## monoclinic Sr2CeBiO6 (No. 14)
hybrid DFT (HSE06) results
calculated band gap: 0.00 eV

## RbKRhCl6 (P312)
r²SCAN+rVV10 results
hole mass (in the ab plane): 16 m_e
hole mass (along c): 6.5 m_e

## Ag2ZnSnCl6 (R3)
DFT (r2SCAN) results
formation energy: -0.96 eV per atom

## cubic Pt6Al2B (No. 225)
DFT (r2SCAN) results
permittivity at 633 nm (ε1): 8.8
permittivity at 633 nm (ε2): 39